DFT results

RPBE gives diffusion of the Mo vacancy along the (211) twin boundary in C11b MoSi2 (remark: not checked against measurements) a ΔE_seg (reference: same defect in bulk MoSi2, negative = segregation favored) of -0.59 eV. HSE06 (partly with r²SCAN force constants) + T-matrix and Boltzmann transport gives a Pt dopant on a Zn site (PtZn) in rhombohedral GaInO4Zn in No. 160 (ordered model, charge +2, 2 unpaired electrons, no free-carrier scattering, 1e20 defects/cm³, averaged over directions) (remark: the same calculation in r2SCAN missed its lab check on dopants that give free carriers; the defect's scattering is probably a little low; leaves out scattering by the defect's spin or reorientation; the real, disordered material conducts heat much less well) a phonon thermal conductivity kph at room temperature for a Casimir length of 20 nm of 4.71 W/m-K, a phonon thermal conductivity kph at room temperature for a Casimir length of 100 nm of 7.19 W/m-K and a phonon thermal conductivity kph at room temperature for a Casimir length of 1000 nm of 10.6 W/m-K. r²SCAN predicts that F at an interstitial site (F_{i}) in monoclinic O2Zr in No. 14 (remark: the guest may have taken a host atom's site) has a net atomic charge of F from Bader analysis, defect charge state +3 of -0.79 e and a net atomic charge of F from Bader analysis, defect charge state +1 of -0.80 e. DD-r²SCAN gives interstitial Pt in alpha-quartz SiO2 in P3221 (net spin 1 μB at charge -1 and 0 μB at charge -2, in a metastable form at charge -1) (remark: one charge is never the lowest (negative U); such values missed their lab check) a vertical photoluminescence energy for electron capture at charge -1 of 3.26 eV, a vertical absorption energy for exciting an electron from the defect at charge -2 to the conduction band of 5.36 eV, a vertical emission energy for radiative capture of a hole by the defect in charge state -2 of 5.22 eV and an E_abs for hole photoemission to the valence band from q = -1 (vertical) of 7.32 eV. r²SCAN+rVV10 gives antipolar orthorhombic (Pbca) ZrO2 with Y on 6.25% of the cation sites and Nb on 6.25% of the cation sites (clamped to the polar phase's (001) plane at -2% biaxial strain, in its own lowest orientation, one quasi-random Zr28Y2Nb2O64 cell) (remark: not checked against measurements) a smallest of the three pseudocubic lattice parameters of 4.968 Å, a pseudocubic lattice parameter bpc, with apc ≤ bpc ≤ cpc of 5.170 Å and a longest edge of the pseudocubic cell of 5.267 Å. r²SCAN ΔSCF on r²SCAN+rVV10 geometries predicts that a Cl atom (bonded to Hf; accepting an H bond from N; one of 4 alike) of intact adsorbed HfCl4 on AlN(0001) with 75% NH2 and 25% NH3 on the top-layer Al sites (coverage 1.00 per nm²) (remark: its lab check passed, but had no case like this; the slab has an unscreened polarization field; the slab's own field lowers the top's lines by roughly 0.55 eV against the substrate's) has a binding energy Eb of the chlorine 2p3/2 level with respect to the vacuum level of the surface without adsorbates (calibrated to one measured line) of 201.46 eV. r²SCAN+rVV10 predicts that monoclinic (P21/c) ZrO2 with La on 6.25% of the cation sites and Ta on 6.25% of the cation sites (stress-free, one quasi-random Zr28La2Ta2O64 cell) has a mean Born effective charge on La atoms of 4.35 e, a mean Born effective charge on Zr atoms of 5.32 e, a mean Born effective charge on Ta atoms of 6.34 e and a mean Born effective charge on O atoms of -2.66 e. HSE06-D3(BJ)//r²SCAN+rVV10 gives a full inhibitor layer of aniline (bound by aniline → C6H6N* + H*, opening a bond of the surface) on Si(100)-(2×1), with one OH and one H on each dimer, and every OH on the same side of the row (1.18 nm² cell, 2.5 molecules per nm²) (remark: r2SCAN+rVV10 missed its lab check on layers' densities and losses; this layer may not form) a mean ΔEr per molecule of -0.85 eV and a reaction energy for re-adsorption of the most weakly bound molecule of -0.71 eV. r²SCAN+rVV10 predicts that the band of the antisymmetric C-H stretch of CH3 bonded to Si (4 modes per cell) at the reacting site after the step N-H* + SiMe2(NMe2)2 → N-SiMe2(NMe2)* + HNMe2 on β-Si3N4(0001) with 6.0 NH2 and 6.0 NH per nm² (1.5 nm² cell) (remark: such values missed their lab check in r2SCAN+rVV10; the product may have lower forms) has a harmonic wave number of the lowest-energy mode in the band of 3075 cm-1 and a position of the band's highest-lying mode in the harmonic approximation of 3091 cm-1. optB88-vdW//rev-vdW-DF2 gives the reaction Ru(acac)* → Ru(CH3C(O)CHC(CH2)O)* + H* on Ru(10-15) (acac: acetylacetonate) (remark: this method puts whole depositions too far uphill) a reaction energy for separately adsorbed reactants and products of -0.63 eV. rev-vdW-DF2 predicts that CoCl2/CoSi(100) with mixed Co/Si termination (remark: this method missed its lab check) has a ΔE_ads (negative for stable adsorption) of -3.98 eV and a reaction energy of formation from solid cobalt, gaseous HCl and gaseous H2 of -2.48 eV. HSE06 (partly with r²SCAN force constants) + T-matrix and Boltzmann transport gives Ta on Al's site in α-Al2O3 in R-3c (charge +2, no free-carrier scattering, 1e20 defects/cm³, averaged over directions) (remark: the same calculation in r2SCAN missed its lab check on dopants that give free carriers; the defect's scattering is probably a little low; may not be converged in the phonon mesh) a reduction in lattice thermal conductivity at room temperature of 35 % and a thermal resistivity increment ΔW (300 K) of 14 m K/kW. r²SCAN on HSE06 geometries gives the N–H complex (N_{C}–H_{i}) in 4H-CSi in No. 186 (4H polytype, charge +1, spin 1/2, on the quasi-cubic site of C, about Cs symmetry, nucleus: H with 3 Si at 1.92 to 2.00 Å and 3 C at 2.06 to 2.12 Å, part of the defect and with the most spin) (remark: this charge is never the stable one) an isotropic hyperfine constant a of the ¹H nucleus of 998 MHz, an axial component b of the ¹H hyperfine tensor (with A∥ = a + 2b) of 2.79 MHz and a N↑ − N↓ in the atom's Voronoi cell of 0.442 electrons. DD-PBE0 on HSE06 geometries gives interstitial Ru in monoclinic HfO2 in P21/c (charge -1, spin 1/2, about C1 symmetry, nucleus: O with 4 Hf at 2.18 to 2.32 Å and 1 Ru at 2.28 Å, 2.28 Å from the atom with the most spin) (remark: this charge is never the stable one) a ¹⁷O Fermi contact term of -75.4 MHz, an anisotropic ¹⁷O hyperfine coupling constant b (A∥ = a + 2b) of -11.7 MHz, a ¹⁷O quadrupole coupling constant of -1.65 MHz and a N↑ − N↓ in the atom's Voronoi cell of 0.079 electrons. r²SCAN+rVV10//rev-vdW-DF2 gives an ethylbenzene adlayer on Mo(321) (1.67 nm² cell, PhEt: ethylbenzene) (remark: not checked against measurements; a forced packing, past saturation) an average binding energy per adsorbate at 3.0 per nm², with negative meaning bound of -1.88 eV. optB88-vdW//rev-vdW-DF2 predicts that the reaction Cu(hfac)* + H* → Cu* + Hhfac* on Cu(111) (Hhfac: hexafluoroacetylacetone (enol), hfac: hexafluoroacetylacetonate) (remark: this method puts whole depositions too far uphill) has a reaction energy for separately adsorbed reactants and products of 0.69 eV.